Calculated properties

| compound | system | method | remark | Fermi-referenced Hf 4f binding energy of the solid minus the vacuum-referenced value for HfF4 gas [eV] |
|---|---|---|---|---|
| orthorhombic Hf0.5Zr0.5O2 between TiN(111) electrodes with 5.6 more O per nm² | Hf atom (bonded to 6 O at 2.00 to 2.34 Å and 1 Cl at 2.62 Å; bonded to the added Cl; 2.9 Å into the orthorhombic Hf0.5Zr0.5O2 from the electrode's outer plane that the polarization points towards) at interstitial Cl (1.5 Å into the orthorhombic Hf0.5Zr0.5O2 from the electrode's outer plane that the polarization points towards) in a stack | LAK ΔSCF on r²SCAN geometries | atoms' shifts narrowly missed their lab check; one small model of the interface; the oxide has a head-to-head domain wall; includes a wider rearrangement of the stack; atoms move off their sites; a final state screened by an electron from the metal, up to 1 eV under the poorly screened one; the oxide's binding energies are probably too high | -8.06 |
| TiN(001)/m-HfO2(010)/TiN(001) stack with 7.5 extra O atoms per nm² | Hf atom (bonded to 6 O at 2.06 to 2.19 Å; 2.5 Å from the defect's centre; 3.0 Å into the monoclinic HfO2(010) from the electrode's outer plane) at C on O's site (1.0 Å outside the electrode's outer plane) in a stack | LAK ΔSCF on r²SCAN geometries | atoms' shifts narrowly missed their lab check; one small model of the interface; includes a wider rearrangement of the stack; atoms move off their sites; the oxide's binding energies are probably too high | -8.72 |